{"formula": "monoclinic Y6As2Sb3Bi", "sg": "#12", "xc": "MACE-MPA-0 (machine-learned potential)", "formation energy [eV per atom]": -1.23}
{"formula": "Cs2Se5", "sg": "C2/m", "xc": "LDA", "electron effective mass [electron masses]": 0.27}
{"formula": "tetragonal Hf4WN4", "sg": "#87", "case": "(100) biaxial strain, ε = +2.4%", "xc": "r²SCAN", "density of states within about 0.2 eV of the Fermi level [states/eV per atom]": 0.165, "mean in-plane stress, positive in tension [GPa]": 11.48}
{"formula": "hexagonal CsSrSb", "sg": "#194", "xc": "HSE12", "volume [Å³ per atom]": 39.2}